Computed values

Calculations on Ho:Hf₀.₅Zr₀.₅O₂ in the antipolar Pbca phase, 12.5 cation% Ho, with compensating V_O on 3.12% of O sites (zero external stress, random alloy modelled by one Hf₁₄Zr₁₄Ho₄O₆₂ SQS) with DFT-LDA (remark: not checked against measurements) yield a shortest pseudocubic lattice parameter of 5.018 Å, an intermediate pseudocubic lattice parameter of 5.075 Å and a longest edge of the pseudocubic cell of 5.202 Å.

Calculations on HfO₂:Ti (Pca2₁, Ti on 6.25% of cation sites) (on a (001) polar-phase template at 0% epitaxial strain, in its own energetically favored orientation, one Hf₃₀Ti₂O₆₄ quasirandom configuration) with r²SCAN (remark: not checked against measurements) yield a shortest pseudocubic lattice parameter of 5.011 Å, an intermediate pseudocubic lattice parameter of 5.046 Å and a longest edge of the pseudocubic cell of 5.242 Å.

Calculations on tetragonal (P42/nmc) Hf0.5Zr0.5O2 with Y on 12.5% of the cation sites and Mo on 6.25% of the cation sites (stress-free, one quasi-random Hf13Zr13Y4Mo2O64 cell) with r²SCAN (remark: not checked against measurements; the tetragonal cell is distorted, and is tetragonal only on average) yield a shortest pseudocubic lattice parameter of 5.108 Å, an intermediate pseudocubic lattice parameter of 5.126 Å and a longest edge of the pseudocubic cell of 5.235 Å.

Calculations on ZrO₂:Ga (Pca2₁, 6.25% cation-site substitution, 1.56% of O sites vacant for charge balance) (on a (001) polar-phase template at +2% epitaxial strain, in its own energetically favored orientation, one Zr₃₀Ga₂O₆₃ quasirandom configuration) with DFT-LDA (remark: not checked against measurements) yield a shortest pseudocubic lattice parameter of 4.941 Å, an intermediate pseudocubic lattice parameter of 5.107 Å and a longest edge of the pseudocubic cell of 5.301 Å.